Si(100)-(2×1):H with one H per dimer atom, reaction PH2(tBu) → PH(tBu)* + H* (opening one of the surface's Si-Si bonds; PH2(tBu) = (tert-butyl)phosphine), 1.18 nm² cell
functional: r2SCAN+rVV10
remark: this method missed its lab check on barriers
activation barrier relative to the adsorbed state: 1.12 eV
transition-state energy relative to the separated reactants: 0.79 eV

α-cristobalite SiO2(101) with 4.9 single silanols per nm², reaction O-SiMe2(NMe2)* → O-SiHMe2* + MeN=CH2 (β-hydride elimination; following O-H* + SiMe2(NMe2)2 → O-SiMe2(NMe2)* + HNMe2; the grafted Si is bonded to one O of the surface), 1.63 nm² cell
functional: RPBE//r2SCAN+rVV10
remark: not checked against measurements
energy barrier: 3.44 eV
energy barrier of the reverse surface reaction, from adsorbed products: 1.83 eV

β-Si3N4(0001) (NH2: 6.0 nm⁻², NH: 6.0 nm⁻²), etch step (*N)2(*NH)Si(CH3) + H2O(g) → (*N)2Si(CH3)(OH)···*NH2 (H2O adding across the Si-N back bond (to *NH)), 1.50 nm² cell
functional: RPBE//r2SCAN+rVV10
remark: r2SCAN+rVV10 missed its lab check on barriers
Ea (from the adsorbed state): 2.41 eV
transition-state energy relative to the separated reactants: 2.34 eV
Ea,rev: 0.46 eV